DFT results

dissociation of adsorbed SiHCH₂CHCH₂ into SiCH₂CHCH₂* and H* on Si-terminated CoSi₂(111) / harmonic transition-state theory on optB88-vdW//rev-vdW-DF2 (remark: the same calculation in rev-vdW-DF2 missed its lab check on barriers) / 200 °C forward rate constant, log10(k/s⁻¹): 4.8 / 300 °C forward rate constant, log10(k/s⁻¹): 6.4 / 400 °C forward rate constant, log10(k/s⁻¹): 7.6 / log10 of the reverse rate constant in s⁻¹ at 300 °C, per site at unit coverages: 4.5
W (110), bare, full inhibitor layer of ethanethiol (bound by EtSH → C2H5S* + ½ H2), grafting density 6.1 molecules/nm², 1.48 nm² simulation cell / r2SCAN+rVV10 (remark: the full layer's count is a toss-up) / average sulfur–tungsten distance for the bonds that attach the adsorbate to the surface: 2.49 Å / mean charge of a molecule's largest adsorbed fragment from Bader analysis: -0.60 e / inhibitor-induced change in the dipole moment of the cell, relative to the uninhibited surface, positive if its positive end points away from the surface: 1.67 e Å
rutile TiO₂ with 1 Ti replaced by Al and 1 O by F in a supercell of 8 formula units, lowest-energy configuration found, (101) film coherently strained to IrO₂, space group P1, ideal rutile axes / r2SCAN+rVV10 (remark: not checked against measurements; for one orientation of the dopants; undoped rutile TiO2 comes out much too soft; includes local shifts around the defects) / avg. Ti polar shift ∥ a: 0.010 Å / avg. Ti polar shift ∥ b: 0.012 Å / average polar shift of Ti in the c direction: 0.052 Å / ionic polarization P_ion (nominal charges): 9.0 μC cm⁻²
N on O's site in amorphous In-Zn oxide (In:Zn = 1:1), at an O site originally bonded to Zn at 1.87 Å, Zn at 1.95 Å, In at 2.03 Å / DD-PBE0 (remark: a learned potential made the glass; not checked against measurements, and a related check on crystals missed; a single hole may be bound too weakly; one site in one model) / donor level (0/1+) below E_c: 0.86 eV / acceptor level (1-/0) below E_c: 0.55 eV / donor level (0/1+) above E_v: 1.88 eV / acceptor level (1-/0) above E_v: 2.19 eV
Al-enriched APB on (1 0 0) with fault vector 1/2[1 -1 1] in CsCl-type NiAl / r2SCAN / radius of the largest empty sphere, measured to the nearest nucleus: 1.72 Å
interstitial hydrogen in amorphous indium gallium zinc oxide (In:Ga:Zn = 1:3:6), mean of the samples / HISS + transition-state theory with r2SCAN prefactors (remark: a learned potential made the glass; the activation energy is too high, to judge by measurements) / base-10 logarithm of the defect diffusivity in cm²/s at 100 °C, Fermi energy at the conduction band edge, with trapping at charge -1: -20.3 / base-10 logarithm of the defect diffusivity in cm²/s at 200 °C, Fermi energy at the conduction band edge, with trapping at charge -1: -16.3 / base-10 logarithm of the defect diffusivity in cm²/s at 300 °C, Fermi energy at the conduction band edge, with trapping at charge -1: -13.6 / base-10 logarithm of the defect diffusivity in cm²/s at 400 °C, Fermi energy at the conduction band edge, with trapping at charge -1: -11.8
the gas-phase dissociative ionization e⁻ + RuBr(CO)2 → Ru(CO)2⁺ + Br + 2 e⁻ / CCSD(T)//ωB97X-D3(BJ) (remark: not checked against measurements) / 0 K thermochemical threshold energy: 10.94 eV
bare (110)-oriented molybdenum surface, surface Mo atom (bonded to H and 10 Mo, and to C and Mo of the adsorbate; 0.1 Å above the adsorbate-free surface's top heavy atom; one of 2 alike) beside reacted Mo(C6H6)2 (split into C12H11Mo (on Mo) and H (on Mo)), surface concentration Γ = 0.89 nm⁻² / RPBE ΔSCF on r2SCAN+rVV10 geometries (remark: its lab check passed, but had no case like this; other products may be lower) / E_B(Mo 3d5/2) (E_F = 0, calibrated to one experimental line): 227.78 eV / Mo 3d5/2 CLS relative to the substrate component: -0.11 eV
SiH adlayer on the Si-terminated TaSi₂(10-12) surface, 1.53 nm² of surface per periodic cell / optB88-vdW//rev-vdW-DF2 (remark: not checked against measurements) / E_form per adsorbate (mean, 0.7 nm⁻², reference states SiH₄(g), H₂(g)): -0.55 eV / E_form per adsorbate (mean, 2.0 nm⁻², reference states SiH₄(g), H₂(g)): -0.62 eV / E_form per adsorbate (mean, 3.9 nm⁻², reference states SiH₄(g), H₂(g)): -0.60 eV / E_form per adsorbate (mean, 5.9 nm⁻², reference states SiH₄(g), H₂(g)): -0.49 eV / E_form per adsorbate (mean, 9.8 nm⁻², reference states SiH₄(g), H₂(g)): -0.29 eV
interstitial hydrogen in amorphous indium gallium zinc oxide (In:Ga:Zn = 10:1:1), mean over samples, Fermi level at the conduction band minimum, against ½H₂ / HSE06 (relaxed in HSE06) (remark: a learned potential made the glass; not checked against measurements) / formation energy at the most stable site in charge state +1: -1.68 eV / most-stable-site formation energy (charge -1, only hydridic H counted at -1): 0.75 eV
interstitial O₂ molecule in a-InGaZnO of composition In:Ga:Zn = 3:1:2, cavity-adjacent position occupied in the 0 charge state by spin-triplet O₂, both O atoms uncoordinated by metal / r2SCAN (remark: a learned potential made the glass; not checked against measurements, and a related check on crystals missed; one site in one model; includes a lasting rearrangement of the glass) / acceptor level (1-/0) below E_c: 0.99 eV
the gas-phase dissociative ionization e⁻ + ZnMe(hmds) → Zn(hmds) + CH3⁺ + 2 e⁻, hmds: bis(trimethylsilyl)amido / PBE0-D3(BJ)//ωB97X-D3(BJ) (remark: not checked against measurements) / 0 K thermochemical threshold energy: 13.17 eV
gas-phase reaction Ir(thd)(CO)2 → Ir(thd)(CO) + CO, thd: 2,2,6,6-tetramethyl-3,5-heptanedionato / a collision-limit estimate on ωB97M-V//PBE0-D3(BJ) (remark: not checked against measurements) / log10 of the upper-bound first-order rate constant (s⁻¹) in the high-pressure limit at 200 °C: -11.7 / log10 of the upper-bound first-order rate constant (s⁻¹) in the high-pressure limit at 300 °C: -6.4 / log10 of the upper-bound first-order rate constant (s⁻¹) in the high-pressure limit at 400 °C: -2.7
amorphous InGaZnO₄ with a low mass density of 4.75 g cm⁻³, Ga atom (with a share of the trapped electrons; neighbours O at 1.84, 1.89 and 1.92 Å; nearest metal In at 2.62 Å; 3.68 Å from the defect) at interstitial H (charge -1; as a hydroxyl; nearest metals Ga at 2.4 Å, Zn at 2.5 Å, In at 2.5 Å, Zn at 3.0 Å and In at 3.0 Å) / HSE06 on r2SCAN geometries (remark: such values missed their lab check; a learned potential made the glass; it may ionize in a larger cell; metals trap two of the electrons, and in HSE06 such forms are almost never as stable as charge +1) / ⁷¹Ga quadrupolar coupling constant C_Q: 18.4 MHz / asymmetry η_Q of the quadrupole coupling tensor: 0.52
t-Hf₀.₅Zr₀.₅O₂ (101) slab in vacuum (P42/nmc, 5 cation layers), 2 O replaced (2 F for each) per 45 Å² surface cell per side, layer-by-layer Hf/Zr ordering, indices of the 3.6 × 3.6 × 5.2 Å bulk cell / r2SCAN+rVV10 (remark: not checked against measurements) / mean cation–O bond length for 4-coordinate O on the higher-vacuum-level side: 2.25 Å / average Bader charge of 4-fold cation-coordinated oxygen at the higher-vacuum-level surface: -1.34 e
diamond cubic Si in Fd-3m, No. 227, pair made of Ge on a lattice site and a H interstitial defect, charge 0, spin 1/2, about C3v symmetry, nucleus: Si with 1 H at 1.58 Å and 3 Si at 2.32 Å, 3.29 Å from the atom with the most spin / PBEsol on HSE06 geometries (remark: this charge is never the stable one; probably depends on the cell's size) / ∫(ρ↑ − ρ↓) dV over the atom's Voronoi cell: 0.098 electrons